First-principles data

Formula	Symmetry	System	Functional	Volume per atom [Å³/atom]
Ba₂TiPbO₆	P4/mmm	under an applied pressure of 2.5 GPa	r²SCAN	14.0
Ni₃Cu	Pmmm	-	PBE	11.1